Relaxed structures from a DFT study of O on C's site next to Si on C's site in SiC (P63mc); 4H polytype, on the hexagonal site of C and the quasi-cubic site of C

They can include metastable forms, forms that only their symmetry keeps from distorting, and reference structures, such as a clean host or a free molecule. Many lattices were held, and may come from another functional. Learned potentials proposed many of the starting structures, and made any amorphous part.

A supercell with the defect (78 C, 1 O and 81 Si atoms, charge +1, net moment 1 μB), relaxed in HSE06:
160
Lattice="-6.1558 10.6622 0 7.6948 -2.6655 -10.0772 -12.3116 -5.3311 0" pbc="T T T"
Si -1.541 -2.668 -10.071
Si -1.411 2.67 -10.062
Si 1.58 2.659 -10.074
Si 0.032 5.348 -10.076
Si 3.076 5.322 -10.074
Si -3.009 5.435 -10.063
Si -0.018 -5.33 -10.044
Si -6.203 -0.059 -10.037
Si -3.082 -0.018 -10.043
Si -4.839 2.537 -10.024
Si -7.767 2.649 -10.037
C -6.156 -5.33 -8.187
C -3.069 -5.328 -8.2
C -7.709 -2.671 -8.196
C -4.609 -2.66 -8.199
C -1.537 -2.665 -8.183
C 1.535 -2.673 -8.192
C 4.613 -2.67 -8.197
C -9.242 -0.007 -8.183
C -6.179 -0.021 -8.159
C -3.075 -0.003 -8.17
C -0.007 0 -8.192
C 3.066 -0.003 -8.199
C -4.652 2.643 -8.164
C -10.781 2.656 -8.198
C -7.722 2.653 -8.159
C -1.553 2.683 -8.212
C 1.54 2.662 -8.186
C -6.157 5.334 -8.17
C -3.07 5.308 -8.213
C 0.004 5.333 -8.189
Si -4.599 -6.232 -7.591
Si -3.078 -3.555 -7.564
Si -6.158 -3.531 -7.59
Si -4.623 -0.891 -7.55
Si 1.534 -0.892 -7.561
Si 4.598 -0.896 -7.581
Si -3.092 1.775 -7.566
Si 0.001 1.774 -7.562
Si 3.075 1.767 -7.555
Si -7.7 4.436 -7.551
Si -4.626 4.429 -7.567
Si -1.527 4.449 -7.554
Si 1.538 4.438 -7.553
Si -3.081 7.108 -7.564
Si -0.003 7.111 -7.557
Si -0.003 -3.554 -7.549
Si -7.713 -0.903 -7.543
Si -1.54 -0.893 -7.55
Si -9.253 1.765 -7.543
Si -6.19 1.755 -7.532
C -7.719 -6.233 -5.695
C -9.239 -3.56 -5.659
C -3.075 -3.552 -5.663
C -6.153 -3.511 -5.71
C -10.778 -0.892 -5.66
C -7.706 -0.895 -5.653
C -4.617 -0.881 -5.658
C -1.542 -0.89 -5.661
C 1.531 -0.892 -5.667
C -12.316 1.776 -5.662
C -9.243 1.77 -5.653
C -3.079 1.784 -5.674
C -0.008 1.778 -5.67
C -10.734 4.424 -5.711
C -7.687 4.439 -5.658
C -4.613 4.434 -5.677
C -1.538 4.443 -5.669
C -6.156 7.107 -5.659
C -3.082 7.097 -5.673
C -6.171 1.766 -5.644
Si -6.138 -5.321 -5.252
Si -4.606 -2.654 -5.053
Si -9.218 5.335 -5.052
Si -7.704 -2.667 -5.038
Si -1.533 -2.663 -5.04
Si -12.311 0 -5.036
Si -9.24 -0.004 -5.035
Si -6.165 -0.007 -5.032
Si -3.076 0.012 -5.047
Si -0.007 0 -5.043
Si 3.067 -0.001 -5.038
Si -10.776 2.659 -5.039
Si -7.703 2.661 -5.032
Si -4.623 2.66 -5.045
Si -1.542 2.669 -5.043
Si 1.534 2.665 -5.038
Si -6.144 5.328 -5.047
Si -3.08 5.321 -5.045
Si -4.616 7.995 -5.041
Si -1.543 7.987 -5.041
C -9.233 -0.001 -3.15
C -3.07 0.039 -3.16
C -0.03 0.002 -3.155
C -4.623 2.655 -3.155
C -1.539 2.674 -3.155
C -6.113 5.323 -3.16
C -3.085 5.298 -3.159
C -4.614 7.991 -3.151
C -9.318 -5.34 -3.145
C -10.781 -2.666 -3.146
C -7.732 -2.613 -3.142
C -4.559 -2.583 -3.144
C -12.31 -0.004 -3.146
C -6.16 -0.008 -3.142
C -13.897 2.593 -3.148
C -10.741 2.606 -3.143
C -7.697 2.665 -3.142
Si -12.287 5.343 -3.056
C -9.13 5.338 -3.143
C -7.679 8.004 -3.147
Si -10.827 -4.445 -2.519
Si -12.315 -1.775 -2.521
Si -6.159 -1.779 -2.519
Si -9.251 -1.747 -2.519
Si -3.029 -1.707 -2.53
Si -13.876 0.838 -2.52
Si -10.752 0.858 -2.519
Si -7.697 0.885 -2.521
Si -4.622 0.889 -2.525
Si -1.543 0.91 -2.524
Si -15.397 3.546 -2.506
Si -3.087 3.538 -2.524
Si -9.232 3.551 -2.519
Si -6.15 3.551 -2.525
Si -7.607 6.225 -2.528
Si -4.594 6.213 -2.525
Si -10.489 6.381 -2.484
Si -6.143 8.892 -2.525
Si -7.929 -4.326 -2.422
Si -12.324 3.289 -2.422
O -10.29 6.495 -0.716
C -10.807 -4.441 -0.622
C -12.31 -1.773 -0.625
C -9.23 -1.771 -0.622
C -6.136 -1.827 -0.622
C -13.865 0.854 -0.622
C -10.763 0.888 -0.621
C -7.698 0.886 -0.624
C -4.622 0.881 -0.627
C -1.538 0.906 -0.628
C -12.354 3.44 -0.551
C -15.396 3.546 -0.607
C -3.087 3.539 -0.627
C -9.264 3.594 -0.622
C -6.159 3.554 -0.628
C -13.97 6.235 -0.551
C -7.625 6.23 -0.625
C -4.599 6.216 -0.629
C -9.189 8.936 -0.629
C -6.142 8.892 -0.63
Si -13.85 -2.658 -0.004
Si -10.775 -2.664 -0.007
Si -12.308 -0.002 -0.007
Si -6.154 -0.007 -0.001
Si -3.066 0.033 -0.003
Si -0.017 0.001 -0.005
Si -7.696 2.669 -0.001
Si -4.626 2.658 -0.008
Si -3.085 5.31 -0.004
